Simulation summary

* tetragonal Ta<sub>2</sub>Si (tantalum silicide) (space group No. 140), freestanding 0.73-nm-thick (110)-oriented thin film, 7 atomic layers thick, terminated on each side by Ta 0.75 Å above the next Si plane before relaxation, current in the [001] direction at 300 K: r2SCAN (remark: not checked against measurements) ballistic conductance per width (Fermi level shifted by -0.2 eV) 5.25 G₀/nm, ballistic conductance per width (Fermi level shifted by -0.1 eV) 5.23 G₀/nm, ballistic conductance per width (Fermi level shifted by +0.1 eV) 6.28 G₀/nm, ballistic conductance per width (Fermi level shifted by +0.2 eV) 5.80 G₀/nm
* orthorhombic HfSi<sub>2</sub> (hafnium silicide) (space group No. 63), freestanding 0.83-nm-thick (110)-oriented thin film, [1-10] transport at 300 K, 14-atomic-layer slab with two Si-terminated surfaces, each cleaved 0.38 Å above the underlying Si layer: r2SCAN (remark: not checked against measurements) ballistic conductance per width 2.64 G₀/nm, ballistic conductance per cross-sectional area 0.247 ×10¹⁵ S/m², ratio to the bulk's ballistic conductance per area 1.02, ratio to the bulk's conductivity (at the same constant relaxation time) 0.649
* trigonal Pt-Al compound Pt<sub>2</sub>Al<sub>3</sub> (space group No. 164), freestanding 2.08-nm-thick (0001)-oriented thin film, 20 atomic layers thick, terminated on each side by Al 0.97 Å above the next Pt plane before relaxation, current in the [1-100] direction at 300 K: RPBE on rescaled r2SCAN geometries (remark: not checked against measurements) ballistic conductance per width (Fermi level shifted by -0.2 eV) 13.9 G₀/nm, ballistic conductance per width (Fermi level shifted by -0.1 eV) 13.0 G₀/nm, ballistic conductance per width (Fermi level shifted by +0.1 eV) 11.4 G₀/nm, ballistic conductance per width (Fermi level shifted by +0.2 eV) 10.8 G₀/nm
* orthorhombic Ni<sub>2</sub>Si (nickel silicide) (space group No. 62), freestanding 1.23-nm-thick (100)-oriented thin film, [001] transport at 300 K, 30-atomic-layer slab with two Ni-terminated surfaces, each cleaved 0.63 Å above the underlying Ni layer: r2SCAN (remark: not checked against measurements) ballistic conductance per width (Fermi level shifted by -0.2 eV) 5.68 G₀/nm, ballistic conductance per width (Fermi level shifted by -0.1 eV) 5.92 G₀/nm, ballistic conductance per width (Fermi level shifted by +0.1 eV) 4.39 G₀/nm, ballistic conductance per width (Fermi level shifted by +0.2 eV) 4.54 G₀/nm
* hexagonal TaSi<sub>2</sub> (tantalum silicide) (space group No. 180), freestanding 0.37-nm-thick (10-10)-oriented thin film, [1-210] transport at 300 K, 5-atomic-layer slab with two Si-terminated surfaces, each cleaved 0.66 Å above the underlying Si layer: PBEsol + non-self-consistent spin-orbit coupling on rescaled r2SCAN geometries (remark: not checked against measurements) ballistic conductance per width (Fermi level shifted by -0.2 eV) 3.16 G₀/nm, ballistic conductance per width (Fermi level shifted by -0.1 eV) 2.90 G₀/nm, ballistic conductance per width (Fermi level shifted by +0.1 eV) 2.98 G₀/nm, ballistic conductance per width (Fermi level shifted by +0.2 eV) 2.68 G₀/nm
* cubic Nb-Al compound Nb<sub>3</sub>Al (space group No. 223), freestanding 0.49-nm-thick (111)-oriented thin film, thickness 7 atomic layers, two Al-terminated surfaces, T = 300 K, I ∥ [10-1]: PBEsol on rescaled r2SCAN geometries (remark: not checked against measurements; very sensitive to the Fermi level) ballistic conductance per width 2.75 G₀/nm, ballistic conductance per cross-sectional area 0.440 ×10¹⁵ S/m², ratio to the bulk's ballistic conductance per area 0.443, ratio to the bulk's conductivity (at the same constant relaxation time) 0.388
* cubic Au-Al compound AuAl<sub>2</sub> (space group No. 225), freestanding 1.1-nm-thick (100)-oriented thin film, thickness 7 atomic layers, two Al-terminated surfaces, T = 300 K, I ∥ [001]: r2SCAN (remark: not checked against measurements) ballistic conductance per width 10.8 G₀/nm, ballistic conductance per cross-sectional area 0.761 ×10¹⁵ S/m², ratio to the bulk's ballistic conductance per area 1.04, ratio to the bulk's conductivity (at the same constant relaxation time) 0.854
* Al3Hf (space group I4/mmm), free-standing 1.17 nm thick (112) film, D022 structure, 5 atomic layers, 300 K, current along [1-10]: RPBE on rescaled r2SCAN geometries (remark: not checked against measurements) ballistic conductance per width (Fermi level shifted by -0.2 eV) 5.45 G₀/nm, ballistic conductance per width (Fermi level shifted by -0.1 eV) 4.84 G₀/nm, ballistic conductance per width (Fermi level shifted by +0.1 eV) 5.56 G₀/nm, ballistic conductance per width (Fermi level shifted by +0.2 eV) 5.36 G₀/nm